1. 8H-silicon carbide, -1.6% biaxial strain in the (11-20) plane: GFN1-xTB (tight binding) hole mass (harmonic mean over directions) 0.856 m_e, energy relative to the unstrained cell 8.311 meV/atom, mean in-plane stress, positive in tension -7.492 GPa; vs measured: unstrained SiC (4H, P63mc): hole mass = 1 m_e (300 K)
2. Ag7Cu in R-3m, -2% biaxial strain in the (0001) plane: PBEsol density of states within about 0.2 eV of the Fermi level 0.260 states/eV per atom, mean in-plane stress, positive in tension -4.692 GPa
3. C6H4BCl3N2Se in C2/m, at 4.5 GPa: r2SCAN+D3(BJ) (remark: doubtful) hole mass (harmonic mean over directions) 1.747 m_e
4. Sr4AuHg3 in Pmm2: SevenNet-0 (machine-learned potential) shear modulus (Hill average) 9.88 GPa, Young's modulus (Hill average) 26.60 GPa, Poisson's ratio (Hill average) 0.346, longitudinal speed of sound in a polycrystal 2.434 km/s, transverse speed of sound in a polycrystal 1.182 km/s, elastic Debye temperature 122.4 K
5. Mg2GdAg in I4/mmm, at 1.5 GPa: HSE06 net moment 0.00 μB/atom
6. Ti5Co4Pt in P4/mmm: r2SCAN lattice constant a 2.973 Å, lattice constant c 15.62 Å, density 8.063 g/cm³, mean distance to the nearest neighbour 2.600 Å
7. Sr2CoVO6 in Fm-3m: PET-MAD-S 1.6 (machine-learned potential) volume 10.9 Å³/atom
8. Al5N2PAs2 in R3m, R3m order with 30% unlike pairs: PBEsol calculated band gap 0.00 eV
9. wurtzite zinc sulfide: G0W0+BSE refractive index at 589 nm with excitons 2.537; vs measured: ZnS (cubic, F-43m): refractive index = 2.35 (at 633 nm, bulk)
10. RuPt4NiAl4 in Amm2: LDA net moment 0.00 μB/atom
11. NpSi2 in C2/c, +3% biaxial strain in the (010) plane, other dimensions held: PET-OMat-S (machine-learned potential) energy relative to the unstrained cell 22.77 meV/atom, mean in-plane stress, positive in tension 6.071 GPa
12. Na3SbF6 in R3: r2SCAN volume 13.8 Å³/atom